Calculated properties

single Cu adatom at a B-type step on Cu(111) with 50% Ta in the edge row, at every other site | r²SCAN+rVV10 (remark: the adatom is metastable, as it's lower once it enters or rearranges the surface; the added element's arrangement is assumed) | relative energy of the lower-edge step site (terrace = 0) -0.935 eV
dissociation of adsorbed Rh(CH2CHCH2) into adsorbed Rh(CH2CHCH) and H on the Al/Rh-terminated RhAl(110) surface | r²SCAN+rVV10//rev-vdW-DF2 (remark: this method puts whole depositions too far uphill) | ΔE of reaction with adsorbates at infinite separation 0.11 eV
the aqueous cleavage of the Si-Si bond of SiH(SiH3)2-SiH3 (a cluster model of silicon) by F⁻ with NH4⁺, 3 further explicit waters, etchant at 1 mol/L, its parts already together, associative path | ωB97M-V/SMD//B3LYP-D4 (remark: this method missed its lab check) | Gibbs free energy of activation ΔG‡ at 25 °C for the greatest climb from the reactants or any previously reached minimum 118.7 kJ mol⁻¹ | decadic logarithm of the Eyring–Polanyi rate per bond in s⁻¹ at 25 °C with the pre-formed etchant complex at 1 mol dm⁻³ -8.0
substrate-free TiO2 film (tetragonal rutile, P42/mnm) with (001) orientation and 10 layers of cations, 2×2 in-plane cell, uptake of 8 H2O per face per 84 Å² | r²SCAN+rVV10 (remark: this method missed its lab check) | specific surface energy (mean of both faces, relative to the crystal and free H2O at 0 K) -0.31 J m⁻² | adsorption energy per H2O relative to the bare film (negative if favorable) -1.298 eV